DFT results

a-Ga-Zn-O (cation ratio Ga:Zn = 1:5), 12 Ga atoms, defect-free, quenched sample 4 / r²SCAN (remark: not checked against measurements; a learned potential made the glass) / rms deviation of per-atom initial-state Ga 1s shifts from their mean: 0.15 eV / minimum initial-state Ga 1s binding energy shift relative to the mean: -0.27 eV / most positive initial-state Ga 1s chemical shift from the average binding energy of these gallium atoms: 0.23 eV
rearranged NH2- and NH-terminated amorphous Si3N4 surface at an adsorbed HF coverage of 6.9 nm⁻², 1.16 nm² cell / HSE06//r2SCAN+rVV10 (remark: a rebuilt layer, which a real surface needn't reach; one patch of a glass that a learned potential made; the starting surface has a lower form) / local LUMO energy in the slab's upper half (vacuum level as zero): -0.92 eV
CaTiO3 in the perovskite structure with 1 Ba and 1 Zr substituting for Ca and Ti, respectively, per 8 f.u., one quasi-random cell, stress-free, space group P1, pseudocubic axes a ≤ b ≤ c / r2SCAN+rVV10 (remark: not checked against measurements; the perovskite cell's tilts and polarity may come from its cation order) / largest cell-angle deviation Δθ_max from 90°: 0.2 °
NTa2 (P-3m1, #164), free-standing (0001) slab, 1.47 nm thick,, 9 atomic layers, both faces Ta-terminated and cut 1.26 Å above the next N layer, 300 K, current along [11-20] / PBEsol + non-self-consistent spin-orbit coupling on rescaled r2SCAN geometries (remark: not checked against measurements) / width-normalized ballistic conductance at ΔEF = -0.2 eV: 12.0 G₀/nm / width-normalized ballistic conductance at ΔEF = -0.1 eV: 10.7 G₀/nm / width-normalized ballistic conductance at ΔEF = +0.1 eV: 8.30 G₀/nm / width-normalized ballistic conductance at ΔEF = +0.2 eV: 9.78 G₀/nm
monoclinic Ga2O3, Pb dopant on a Ga site, octahedral Ga site, charge +1, no free-carrier scattering, 1e20 defects/cm³, averaged over directions / PBEsol (partly with r2SCAN force constants) + T-matrix and Boltzmann transport (remark: the same calculation in r2SCAN missed its lab check on dopants that give free carriers; the defect's scattering is probably a little low) / kL (T = 200 K): 19.1 W m⁻¹ K⁻¹ / kL (T = 400 K): 9.86 W m⁻¹ K⁻¹ / kL (T = 600 K): 6.79 W m⁻¹ K⁻¹
theta-Al2O3 (C2/m), Si on Al's site, charge 0, spin 1/2, on the Al site with 4 O at a mean 1.77 Å, about C1 symmetry, nucleus: Al with 4 O at 1.77 to 1.83 Å, 2.56 Å from the atom with the most spin / PBEsol on HSE06 geometries (remark: this charge is never the stable one) / ²⁷Al quadrupolar coupling constant: 5.59 MHz / Voronoi spin population of the atom: 0.150 electrons
bare (111) face of Cu2O, surface Cu atom (bonded to O, and to N of the adsorbate; 0.4 Å below the adsorbate-free surface's top heavy atom) beside reacted SiH2(NEt2)2 (split into C8H21N2Si (on Cu and O) and H (on Cu)), coverage 0.81 per nm² / HSE06 ΔSCF on r2SCAN+rVV10 geometries (remark: its lab check passed, but had no case like this; another termination may be more stable; the surface is metastable, as it has a lower form; includes a rearrangement of the slab; its calibration, in a metal, may not carry over; other products may be lower; less sure for a transition metal in a compound) / Cu 2p3/2 BE (vs. E_vac of the adsorbate-free surface, one-point calibration to experiment): 938.16 eV
Sb substituting for W in amorphous W50Si20N30, mean over sites / RPBE on r2SCAN geometries (remark: not checked against measurements; a learned potential made the glass; only 1 site gave a value; sites were chosen for an easy hop of the host's atom) / jump barrier into an adjacent tungsten vacancy: 1.07 eV
transition state of the gas-phase abstraction W((CH3)3CN)2(N(CH3)2)2 + H → W((CH3)3CN)2(CH3NCH2)(N(CH3)2) + H2, doublet path / ωB97X-D3(BJ) / bond-breaking C···H distance: 1.27 Å / Mayer bond order (MBO) of the C–H bond being broken: 0.61 / H···H distance (forming bond): 1.06 Å / Mayer BO (H-H, forming): 0.35
non-crystalline In–Ga–Zn oxide with [In]:[Ga]:[Zn] = 1:4:1, In atom (bonded to 7 O at 2.07 to 2.50 Å), defect-free, quenched sample 5 / r2SCAN with semicore states (remark: such values missed their lab check, which had only other elements; a learned potential made the glass) / quadrupole coupling constant C_Q of ¹¹⁵In: 182 MHz
a free-standing (101) film of 6 cation layers cut from tetragonal (P42/nmc) ZrO2, indexed on a 3.6 × 3.6 × 5.2 Å cell, bare, doped with 1 Be for Zr and 1 O vacancy per 45 Å² cell, dopants in the outermost cation layer / r2SCAN on r2SCAN+rVV10 geometries (remark: not checked against measurements) / doping energy per Be atom, wurtzite BeO source and m-ZrO2 sink: 1.025 eV per Be / change in E_vac(dopant side) − E_vac(far side) due to doping: -0.09 eV
formation of cyclo[C(O)CCH2CHCHCHCHCH]* and H* from cyclo[C(O)CHCH2CHCHCHCHCH]* on the Rh(100) facet / rev-vdW-DF2 (remark: not checked against measurements) / ΔE_rxn (species adsorbed separately): 0.49 eV
amorphous In-Ga-Zn oxide (In:Ga:Zn = 2:1:2), O atom (bonded to 4 In; 3.75 Å from the defect) at an O vacancy (charge 0; the missing O was bonded to 1 In, 1 Ga and 1 Zn; nearest metals Ga at 1.7 Å, Zn at 1.8 Å, Zn at 2.6 Å, In at 2.9 Å and Ga at 3.7 Å) / HSE06 on r2SCAN geometries (remark: such values missed their lab check; a learned potential made the glass) / ¹⁷O C_Q: -3.20 MHz
wurtzite ZnO(10-10) fluorinated to 11.9 F/nm², C atom (in C5H7O2; bonded to H and 2 C) of reacted acetylacetone (enol) (split into C5H7O2 (on Zn) and H (on O)), coverage 0.75 per nm² / r2SCAN+rVV10 (remark: the surface is metastable, as it has a lower form; other products may be lower) / carbon–hydrogen bond length: 1.08 Å / length of the shortest carbon–carbon bond: 1.39 Å / d_max(C–C): 1.40 Å / height above the topmost non-hydrogen atom of the adsorbate-free surface: 1.4 Å
CZr (Fm-3m, #225), migration of the F interstitial, at rest F takes a site of C and pushes that atom out, under 1 bar each of HF and H2, as if the solution stayed dilute and no compound formed / PBEsol + harmonic transition-state theory on rescaled r2SCAN geometries and vibrations (remark: not checked against measurements; reaching this path from the most stable site may cost more) / log10 permeability in atoms/(m·s) at 100 °C: -55.9 / log10 permeability in atoms/(m·s) at 400 °C: -23.0 / log10 permeability in atoms/(m·s) at 800 °C: -7.7
the gas-phase abstraction Cu(acac)2 + O → Cu(CH3C(O)CHC(CH2)O)(acac) + OH, acac: acetylacetonate / transition-state theory with Eckart tunneling on PBE0-D3(BJ)//ωB97X-D3(BJ) (remark: not checked against measurements) / quartet-channel log₁₀[k_HPL/(cm³ molecule⁻¹ s⁻¹)] at 100 °C: -12.0 / quartet-channel log₁₀[k_HPL/(cm³ molecule⁻¹ s⁻¹)] at 200 °C: -11.9 / quartet-channel log₁₀[k_HPL/(cm³ molecule⁻¹ s⁻¹)] at 300 °C: -11.9 / quartet-channel log₁₀[k_HPL/(cm³ molecule⁻¹ s⁻¹)] at 400 °C: -11.8